* triclinic Pd13S2 (P-1): r2SCAN shear modulus μ 23 GPa, Young's modulus E 65 GPa
* orthorhombic ZnSc2N (Cmcm): r²SCAN+rVV10 shear modulus μ 59 GPa, Young's modulus E 153 GPa